We ran r²SCAN on a (100) surface slab of HfGe2 (around 8 angstroms thick, outermost germanium swapped out for tin) and found that its E_vac − EF is 4.48 eV.

When La5Ir2Zn5(100) surface (space group C2/m) (5.7 Å thick film) is calculated with MS-PBEl, the E_vac − EF is 2.48 eV.